Calculated properties

According to HSE, Al2O3/Al0.25Ga0.75N(0001) interface with a nearby oxygen vacancy (depth 3.2 Å in a-Al2O3 from interface 2 with the N face (000-1) of Al0.25Ga0.75N, site with 3 Al neighbours) (remark: one site in one model; this method missed its lab check) has a Franck–Condon (vertical) charge transition level, +1 → 0, above the Al0.25Ga0.75N valence band edge of 4.30 eV, a reorganisation energy released in charge state 0 after vertical charge transition from +1 of 0.88 eV, a Franck–Condon (vertical) charge transition level, 0 → +1, above the Al0.25Ga0.75N valence band edge of 2.07 eV, a reorganisation energy released in charge state +1 after vertical charge transition from 0 of 1.35 eV and a ΔQ between the relaxed geometries of charge states +1 and 0 of 2.3 amu^½ Å.
At the HSE level, an N vacancy near the interface of a Si3N4 layer on the polar faces of Al0.25Ga0.75N (depth 1.8 Å in a-Si3N4 from interface 2 with the N face (000-1) of Al0.25Ga0.75N, site with 3 Si neighbours) (remark: one site in one model; this method missed its lab check; includes rebonding) shows a Franck–Condon (vertical) charge transition level, +2 → +1, above the Al0.25Ga0.75N valence band edge of 3.39 eV, a reorganisation energy released in charge state +1 after vertical charge transition from +2 of 1.47 eV, a Franck–Condon (vertical) charge transition level, +1 → +2, above the Al0.25Ga0.75N valence band edge of 0.62 eV, a reorganisation energy released in charge state +2 after vertical charge transition from +1 of 1.30 eV and a ΔQ between the relaxed geometries of charge states +2 and +1 of 11.9 amu^½ Å.